Computed values

* tetragonal In2TeSe4 (I4/m): r²SCAN+rVV10 V_zz(Se) -8.89 ×10²¹ V/m², asymmetry parameter of the electric field gradient at Se 0.04
* Nb3Mn4Al (P4/mmm): r²SCAN net magnetization 0.00 μB/atom
* NaTl2Cu2F6 (C2/m): r²SCAN atomic volume 16.0 Å3/atom
* RbTl2NpF8 (I-4m2): r²SCAN magnetisation μ_0M 0.10 T
* tetragonal RaGa2Te4 (I422): r²SCAN+rVV10 E_f -0.90 eV/atom
* LuAgS2 (I41/amd): r²SCAN valence-band separation E_v1 − E_v2 0.00 eV
* orthorhombic Sr3Sn2Si2 (Immm): r²SCAN theoretical density 4.44 g/cm3
* orthorhombic K2PdWS4 (Fddd): r²SCAN+rVV10 mean Bader atomic volume of potassium 22.3 Å^3, mean Bader atomic volume of palladium 21.0 Å^3, mean Bader atomic volume of tungsten 14.9 Å^3, mean Bader atomic volume of sulfur 30.8 Å^3
* rhombohedral Li4Ho3YS8 (R-3m): r²SCAN effective mass of electrons 0.51 m_0
* orthorhombic C8H4IMnO3 (P2_12_12_1): r²SCAN+rVV10 closest H–C contact distance 1.08 Å, closest C–O contact distance 1.15 Å, nearest-neighbour spacing d(C–C) 1.42 Å, closest Mn–C contact distance 1.76 Å, closest C–I contact distance 2.08 Å
* tetragonal Ti2AlSb3 (P-4m2): r²SCAN E_f -0.41 eV/atom
* monoclinic Ce2NpHfN6 (P2_1/c): r²SCAN energy above the convex hull 22 meV/atom, crystal binding energy relative to isolated atoms 6.33 eV/atom, theoretical density 9.43 g/cm3, formation energy E_f calculated with spin–orbit coupling (SOC) -1.618 eV/atom
* Ca2As3 (P2/c): HSE calculated E_g 0.65 eV
* Li2PtP (R3m): r²SCAN L* 75, CIE 1976 a* coordinate 3, b* (CIELAB color) 13, CIELAB chroma C* 14
* cubic Ti2WZn (Fm-3m): r²SCAN volume-normalized absorption cross section of a small nanosphere in water (400–700 nm) 12 μm²/μm³, volume-normalized absorption cross section of a small nanosphere in water (700–1350 nm) 3.0 μm²/μm³
* Cs4AuCl3 (Cmmm): r²SCAN+rVV10 shifted to the HSE06 gap energy at which direct absorption first reaches 1 per micrometre 4.11 eV, calculated excess of the optical onset over the energy gap 0.13 eV, energy at which direct absorption first reaches 10 per micrometre 4.12 eV, direct-transition absorption coefficient α(589 nm) 0.00 per μm, ideal solar cell efficiency for a 0.5 μm thick absorber with direct absorption only 0.0 %
* monoclinic Fr2RaI4 (C2/m): r²SCAN+rVV10 mean Bader atomic volume of francium 46.5 Å^3, mean Bader atomic volume of radium 34.2 Å^3, mean Bader atomic volume of iodine 59.6 Å^3
* rhombohedral MgSn(CO3)2 (R-3): r²SCAN effective mass of electrons in the (001) plane 1.1 m_0, electron effective mass along c 6.3 m_0
* orthorhombic InSI (Pmmn): r²SCAN+rVV10 closest In–S contact distance 2.62 Å, closest In–I contact distance 2.90 Å
* tetragonal Y3ZrRh4 (P4/mmm): r²SCAN E_f -0.87 eV/atom
* CaU2O6 (Immm): r²SCAN+U energy above the convex hull 1 meV/atom, theoretical density 8.77 g/cm3
* tetragonal Sc9HfAl2 (P4/mmm): r²SCAN mean Bader charge on scandium atoms 0.84 e, mean Bader charge on hafnium atoms -2.67 e, mean Bader charge on aluminum atoms -2.31 e
* tetragonal BaCrC (P4/nmm): r²SCAN+rVV10 bulk modulus B 42 GPa
* tetragonal EuCu4P3 (P4/mmm): r²SCAN mean Bader atomic volume of europium 17.3 Å^3, mean Bader atomic volume of copper 12.2 Å^3, mean Bader atomic volume of phosphorus 17.8 Å^3